Crystal	Symmetry	System	Method	Remark	Result
elementary step *Al(CH3)2 + *MoO2Br2 → *Al(CH3)2Br + *MoO2Br on the Mo(110) surface	-	-	RPBE//rev-vdW-DF2	only an estimate, as no saddle converged; a reactant or product has no intact minimum	E_a relative to separately adsorbed reactants 0.44 eV
slab model of the orthorhombic Pca21 Hf0.5Zr0.5O2 (001) surface (free-standing, 2 cation layers)	-	polar c axis, alternating Hf and Zr planes, 2 O per 26 Å² cell on each surface replaced by 2 F apiece, surfaces labeled by the as-cut polarization	one-shot HSE06 on r2SCAN+rVV10 orbitals and geometries	not checked against measurements; the film left that phase as it relaxed, and what it became depends on the search; rough, as the bare film leaves this phase	oxygen-to-fluorine substitution energy of the bare film per O replaced by 2 F (reactant HF, byproduct H2O, negative if favorable) -2.201 eV
amorphous SiO2 with 4.1 OH per nm²	-	reaction O-H* + B2H6 → O-BH2* + BH3* + H2 (with further changes of bonds), 1.45 nm² cell	r2SCAN+rVV10	one patch of a glass that a learned potential made; other bonds change too; the slab has a lower form	d_B-O (new bond, product state) 1.35 Å
scission of surface-bound NCCHO into surface-bound HCO and CN on Cu(111)	-	-	harmonic transition-state theory on RPBE//rev-vdW-DF2	the reactant is unbound in this method, so this means little	base-10 logarithm of the forward reaction rate constant in s⁻¹ at 200 °C 4.2; base-10 logarithm of the forward reaction rate constant in s⁻¹ at 300 °C 5.7; base-10 logarithm of the forward reaction rate constant in s⁻¹ at 400 °C 6.8
individual Ni atom on an uncovered AlN(10-10) substrate	-	-	DFT (PBEsol)	the same calculation in r2SCAN+rVV10 missed its lab check on metal adatoms; functionals disagree on its spin	E_ad, free-atom reference (negative for exothermic adsorption) -3.338 eV
amorphous Si3N4 with 4.3×10¹⁴ cm⁻² NH2 and 4.3×10¹⁴ cm⁻² NH	-	bis(tert-butylimido)bis(dimethylamido)molybdenum adsorbed on a full inhibitor layer of acetylacetone (enol) (bound by Hacac + NH2* → C5H7O2* + NH3; 3.4 per nm²), less one molecule per cell,, 1.16 nm² surface unit cell, gas-phase pressure of 10 Pa	transition-state theory on optB88-vdW//r2SCAN+rVV10	not checked against measurements; crowded by its periodic images; one patch of a glass that a learned potential made; the slab has a lower form; with estimated vibrations	log10 of the equilibrium site occupancy (fraction of sites) by the intact molecule at 250 °C, neglecting reactions -5.0
elementary step *CH3CCHCCH2 → *CH2CCHCCH2 + *H over Sc/Si-terminated ScSi(010) (lattice parameters ordered c < a < b)	-	-	rev-vdW-DF2	this method missed its lab check	forward activation barrier from the adsorbed reactant 1.08 eV
the gas-phase reaction MoCl5(OSiMe3) → MoCl5 + OSiMe3	-	-	a collision-limit estimate on ωB97M-V//PBE0-D3(BJ)	not checked against measurements; unsure, as CCSD(T) disagrees	log10 of an upper bound on the high-pressure rate constant in s⁻¹ at 200 °C -4.8; log10 of an upper bound on the high-pressure rate constant in s⁻¹ at 300 °C -0.5; log10 of an upper bound on the high-pressure rate constant in s⁻¹ at 400 °C 2.5
threefold-coordinated Si atom bonded to two Si and one O, close to the Al2O3/Si(001) interface	-	0.6 Å into the silicon from its lower (001) interface with Al2O3 (interface 2)	TASK	one site in one model; the same calculation in HSE06 failed its lab check	defect effective U parameter centered on charge state 0 0.21 eV
bare Rh(111) slab	-	surface Rh atom (bonded to 9 Rh, and to S of the adsorbate; 0.1 Å above the adsorbate-free surface's top heavy atom; one of 2 alike) beside intact adsorbed SF4, areal coverage of 1.01 per square nanometer	r2SCAN on r2SCAN+rVV10 geometries	-	Bader effective charge of rhodium in the ground state 0.00 e; Bader charge on Rh in the core-hole state, including the charge of the hole -0.11 e
pristine amorphous HfO2 surface	-	etch step *HfBr + HBr(g) → *HfBr-Br + H (on 1 O) (HBr splitting its H-Br bond; once the site has reacted with 1 HBr), 1.19 nm² slab cell	RPBE//r2SCAN+rVV10	not checked against measurements; a barrierless path may exist; a lower path may exist; one patch of a glass that a learned potential made	E(TS) − E(adsorbed state) 0.79 eV; ΔE_TS (relative to the separated reactants) 0.70 eV
the third transition state in the aqueous cleavage of the Si-O bond of Si(OH)3-OSi(OH)3 (a cluster model of SiO2) by water	-	2 further explicit waters, in pure water, associative path; at this point: Si-O breaks and H transfer	ωB97M-V/SMD//B3LYP-D4	-	Si–O(leaving group) Wiberg bond index 0.41; net atomic charge of the silicon centre from intrinsic atomic orbitals 1.87 e; IAO atomic charge on the departing O atom -0.94 e
non-crystalline InGaZnO4	-	O atom (bonded to 3 In and 1 Ga at 2.11 to 2.25 Å), pristine structure from quench run 3	HSE06 on r2SCAN geometries	such values missed their lab check; a learned potential made the glass	¹⁷O C_Q -2.43 MHz
B4 ZnO	-	N at an interstitial site (N_i), charge +2, spin 1/2, about Cs symmetry, nucleus: O with 4 Zn at 1.93 to 1.98 Å, 4.17 Å from the atom with the most spin, mean of 2 alike	hybrid DFT (HSE06)	this charge is never the stable one	isotropic part of the ¹⁷O hyperfine tensor -2.43 MHz; b(¹⁷O) in A∥ = a + 2b -0.74 MHz; spin-up minus spin-down electron count in the atom's Voronoi cell 0.004 electrons; site-projected net spin of p character (PAW sphere) 0.003 electrons
CoW2B2	Immm	-	DFT (r2SCAN)	not checked against measurements	ρλ along the a axis at constant λ 10.3 ×10⁻¹⁶ Ω m²; ρ₀λ product along b (constant mean free path approximation) 8.35 ×10⁻¹⁶ Ω m²; ρ₀λ product along c (constant mean free path approximation) 14.8 ×10⁻¹⁶ Ω m²; product of bulk resistivity and electron mean free path, averaged over current directions, with constant mean free path 10.6 ×10⁻¹⁶ Ω m²
Si(100)-(2×1) surface made up of H–Si–Si–OH dimers with all OH groups on one side of the row	-	band of the antisymmetric deformation of CH3 bonded to N (mixed with the antisymmetric deformation of CH3 bonded to C; the lower in wavenumber of 2 such; 3 modes per cell) at the reacting site after the step O-H* + Hf(NEtMe)4 → O-Hf(NEtMe)3* + HNEtMe, 1.2 nm² per periodic cell	DFT (PBEsol)	the product may have lower forms	intensity-weighted average harmonic wavenumber 1375 cm⁻¹
GaMe3 adsorbed on chlorinated rutile TiO2(110), with 2.6 terminal Cl and 2.6 bridging Cl per nm²	-	associative (non-dissociative) adsorption at 0.87 nm⁻²	r2SCAN+rVV10	at best metastable, as a reacted form is lower in r2SCAN+rVV10	net Bader charge of the adsorbate 0.11 e; E_vac(after adsorption) − E_vac(before adsorption) -0.27 eV
SiH4 adsorbate on a bare m-ZrO2(-111) slab	-	coverage 0.75 per nm², reacted: split into SiH3 (on O) and H (on Zr), 1 Si-H bond opened	r2SCAN+rVV10	not checked against measurements; other products may be lower	reactive adsorption energy E_ads vs. gas-phase adsorbate (more negative = stronger binding) -0.81 eV
bare RuAl(110)	-	surface Al atom (bonded to 6 Ru and 2 Al, and to O of the adsorbate; level with the adsorbate-free surface's top heavy atom) beside reacted MoO2Cl2 (split into Cl2MoO (on Al and Ru) and O (on Al and Ru)), coverage 1.00 per nm²	r2SCAN+rVV10	other products may be lower	d_min(Al–Ru) 2.47 Å; longest Al-Ru bond distance 2.82 Å; shortest Al-Al bond distance 2.86 Å; maximum bond distance r_max(Al–Al) 2.94 Å; Al(surface)-O(adsorbate) bond distance 1.80 Å
gas-phase reaction Si(CH3)2(N(CH3)2)2 + HOSiH2OSiH2OH → Si(CH3)2(N(CH3)2)(OSiH2OSiH2OH) + HN(CH3)2	-	path: proton relay through the neighboring OH; second reactant: a molecular model of a pair of neighbouring silanols; surface modeled: silica	transition-state theory with Eckart tunneling on r2SCAN-D4//ωB97X-D3(BJ)	not checked against measurements; the direct proton transfer may be lower; a far lower saddle may exist	log10 of the bimolecular rate constant in cm³/(molecule·s) at 100 °C (high-pressure limit) -27.8; log10 of the bimolecular rate constant in cm³/(molecule·s) at 200 °C (high-pressure limit) -25.9; log10 of the bimolecular rate constant in cm³/(molecule·s) at 300 °C (high-pressure limit) -24.7; log10 of the bimolecular rate constant in cm³/(molecule·s) at 400 °C (high-pressure limit) -23.8
a-In–Ga–Zn–O with cation ratio In:Ga:Zn = 2:1:3	-	In atom (with a share of the trapped electrons; neighbours O at 2.20, 2.28 and 2.34 Å; nearest metal Ga at 3.21 Å; 1.92 Å from the defect) at an O vacancy (charge 0; the missing O was bonded to 2 In, 1 Ga and 1 Zn; nearest metals In at 1.9 Å, In at 2.2 Å, Ga at 2.4 Å, Zn at 3.0 Å and Zn at 3.4 Å)	r2SCAN ΔSCF	not checked against measurements; a learned potential made the glass; includes a lasting rearrangement of the glass	ΔE_B(In 3d) with respect to the pristine-film In average -0.43 eV
isolated neutral Rb–Rh atom pair	-	lowest-energy electronic solution found, vs. two non-interacting atoms	scalar-relativistic Hartree-Fock	not checked against measurements	E_int at R = 0.7 Å 823.1 eV; E_int at R = 0.8 Å 509.8 eV; E_int at R = 0.9 Å 313.5 eV; E_int at R = 1 Å 193.1 eV; E_int at R = 1.1 Å 121.0 eV; E_int at R = 1.2 Å 77.23 eV
gaseous CrO2(OH)	-	name: hydroxodioxochromium	ωB97X-D3(BJ)	-	Hirshfeld charge of the chromium atom 0.82 e; Hirshfeld charge per terminal O on the central Cr atom -0.33 e; Hirshfeld charge on the OH ligand -0.15 e; Hirshfeld spin on Cr 1.12; Hirshfeld ρ_s per terminal O at the central Cr -0.07; Hirshfeld spin density on the hydroxide ligand 0.00
second intermediate in the aqueous cleavage of the Si-N bond of Si(OSiH3)2(OH)-NHSiH3 (a cluster model of silicon oxynitride) by F⁻	-	3 further explicit waters, etchant at 1 mol/L, associative path; at this point: adduct	ωB97M-V/SMD//B3LYP-D4	-	Si–N(leaving group) Wiberg bond index 0.41; net atomic charge of the silicon centre from intrinsic atomic orbitals 1.87 e; IAO atomic charge on the departing N atom -0.95 e; WBI of the newly formed Si–F bond 0.48
the gas-phase ion-pair formation e⁻ + W(OMe)3 → W(OMe)2⁺ + OCH3⁻ + e⁻	-	-	r2SCAN-D4//ωB97X-D3(BJ)	not checked against measurements	reaction threshold energy from thermochemistry at 0 K 8.55 eV
cubic In2O3	-	substitutional Cu impurity at the In site (CuIn), In site, CN = 6 (O), d_avg = 2.18 Å, M = 2 μB (q = 0), 1 μB (q = -1), metastable at q = -1	DD-r2SCAN	the host also self-traps holes; such values missed their lab check	vertical luminescence energy for valence-band hole capture, initial defect charge -1 1.24 eV; vertical hole photoionization energy of the defect in charge state 0 3.23 eV
tetragonal P42/nmc HfO2 with Be substituting 3.12% of the cation sites and charge-compensating vacancies on 1.56% of the O sites	-	zero stress, one Hf31BeO63 special quasirandom structure (SQS)	DFT (PBEsol)	not checked against measurements; the tetragonal cell is distorted, and is tetragonal only on average	min(a_pc, b_pc, c_pc) 5.050 Å; intermediate pseudo-cubic cell parameter 5.056 Å; longest pseudocubic lattice parameter 5.164 Å
adsorbed SiH2Cl on NiSi(111) (mixed Ni/Si termination, CH2CHCH2 precoverage 1.7 nm⁻²)	-	slab cell with a surface area of 1.16 nm²	rev-vdW-DF2	-	minimum Si-Si bond length between adsorbate and surface 2.35 Å; maximum Si–H bond distance in the adsorbate 1.50 Å; Si–Cl bond distance in the adsorbate 2.10 Å
a-In–Ga–Zn–O with cation ratio In:Ga:Zn = 5:1:3	-	In atom (bonded to 6 O; 2.89 Å from the defect) at interstitial H (charge -1; as a hydroxyl; nearest metals Zn at 2.5 Å, Zn at 2.6 Å, Zn at 2.6 Å, In at 2.9 Å and In at 2.9 Å)	LAK on r2SCAN geometries	such values missed their lab check, which had only other elements; a learned potential made the glass; metals trap two of the electrons, and in HSE06 such forms are almost never as stable as charge +1; includes a lasting rearrangement of the glass	C_Q(¹¹⁵In) 136 MHz
Ni adatom on a free-standing 1T-HfS2 monolayer containing a single top-layer S vacancy	-	at its adsorption site for approach from above	r2SCAN+rVV10	this method missed its lab check	z coordinate relative to the sheet's mid-plane 1.45 Å
second transition state in the aqueous cleavage of the Si-O bond of Si(OH)F2-OSiH3 (a cluster model of SiO2) by two HF	-	3 further explicit waters, etchant at 1 mol/L, its parts already together, associative path; at this point: 2 H transfers	ωB97M-V/SMD//B3LYP-D4	-	Si–O(leaving group) Wiberg bond index 0.47; net atomic charge of the silicon centre from intrinsic atomic orbitals 2.01 e; IAO atomic charge on the departing O atom -0.91 e
tetragonal P42/nmc ZrO2 with Ba substituting 3.12% of the cation sites and charge-compensating vacancies on 1.56% of the O sites	-	in-plane lattice fixed to the polar phase's (001) plane at -2% biaxial strain, most stable orientation of this phase, one Zr31BaO63 special quasirandom structure	DFT (r2SCAN)	the same calculation in r2SCAN+rVV10 missed its lab check	energy referenced to the polar Pca21 film 29.0 meV per formula unit